[DD-r²SCANH] Ag2CO3 (P21/m), +0.75% uniaxial strain along [100]: calculated smallest direct gap = 3.313 eV
[HSE06+D3(BJ)] triclinic C4H5NO4Se (P-1), uniaxially strained by +0.8% along [010]: calculated smallest direct gap = 4.780 eV